First-principles data

Q: What does r2SCAN+rVV10 give for C12H13N3O6 (space group P21)?
A: The VB1–VB2 splitting is 0.00 eV.

Task: estimate the DFT (r2SCAN) result for Sr2NiAgN (space group P4/mmm).
Answer: real permittivity ε′ at 633 nm 0.53 and imaginary part of the dielectric function at 633 nm 10

Task: estimate the DFT (r2SCAN) result for olivine NaYbGeO4.
Answer: average Bader volume of Na 8.2 Å³, average Bader volume of Yb 12.8 Å³, average Bader volume of Ge 8.0 Å³ and average Bader volume of O 16.2 Å³

Q: What does DFT (r2SCAN) give for Sc2Pd3 (space group Cmcm)?
A: The CIE 1976 lightness is 68, the a* is 1, the CIELAB b* (+ yellow, − blue) is 6 and the C* is 6.

Q: What does r2SCAN+rVV10 give for Ba(O2)5 (space group P4/mmm)?
A: The conduction-band density-of-states effective mass is 6.3 mₑ, the NC (300 K) is 3.9e+20 per cm³, the E(next same-spin CB) − E(lowest CB) is 0.27 eV, the effective hole mass is 3.1 mₑ, the density of states effective mass of holes is 4.1 mₑ and the effective valence band density of states (300 K) is 2.1e+20 per cm³.

Q: What does DFT (r2SCAN) give for MnTi4N5 (space group I4/m)?
A: The volume is 9.5 Å³/atom.

Task: estimate the DFT (r2SCAN) result for Na2Fe2OSe2 (space group I4/mmm).
Answer: antiferromagnetic transition temperature 95 K, magnetic transition temperature from mean-field theory (MFT) 284 K, ΘCW -100 K, bandwidth of spin-wave excitations 49 meV and max. magnon speed 13 km s⁻¹

Q: What does DFT (r2SCAN) give for Y3InB (space group Pm-3m)?
A: The volume-normalized absorption cross section of a small nanosphere in water (400–700 nm) is 14 μm²/μm³ and the volume-normalized absorption cross section of a small nanosphere in water (700–1350 nm) is 8.3 μm²/μm³.

Experimentally, PbTe (phase not stated) has a band gap of 0.3 eV (thermal gap from high-temperature conductivity, approximate, intrinsic conductivity slope).
Task: estimate the r2SCAN+rVV10 result for PbTe (space group P63/mmc).
Answer: theoretical energy band gap 0.34 eV

Q: What does DFT (r2SCAN) give for ScMg6Ag (space group P-6m2)?
A: The density of states at the Fermi level is 0.47 per eV per atom.

Task: estimate the r2SCAN + SOC result for La2ZnSe4 (space group P21/m).
Answer: spin-splitting energy ΔE (VB) 0.00 meV, spin-splitting parameter α of the valence band 0.00 eV Å, CB spin splitting 0.00 meV and conduction-band spin-splitting constant α 0.00 eV Å

Q: What does r2SCAN+rVV10 give for C24H16HgMn2N4S6Sb2 (space group P-1)?
A: The modulus of elasticity in shear is 7.3 GPa, the Young's modulus is 19.0 GPa, the ν is 0.30, the density is 2.67 g/cm³, the bulk modulus under hydrostatic loading is 14.8 GPa and the universal anisotropy index (5G_V/GR + KV/KR − 6) is 3.7.

Task: estimate the DFT (r2SCAN) result for MgZrPd2Sb2 (space group I-42d).
Answer: zirconium 4d occupation number per atom 3.0, occupied Zr 4d band centre relative to the VBM -2.92 eV, palladium 4d occupation number per atom 9.3, occupied Pd 4d band centre relative to the VBM -4.30 eV, antimony 5s occupation number per atom 1.6 and occupied Sb 5s band centre relative to the VBM -10.27 eV

Q: What does DFT (r2SCAN) give for Ba3Pt7Ag2 (space group R-3m)?
A: The ρλ product along the least favorable axis is 45.1 ×10⁻¹⁶ Ω m².

Q: What does r2SCAN shifted to the HSE06 gap give for TaVO5 (space group P21/c)?
A: The refractive index at 589 nm at 4° to the c axis is 2.12, the RI at 589 nm (almost normal to the bc plane) is 2.12 and the index of refraction along b at a wavelength of 589 nm is 2.14.

Q: What does DFT (r2SCAN) give for KH3P2O6 (space group P21/c)?
A: The elastic stiffness C46 is 2.3 GPa.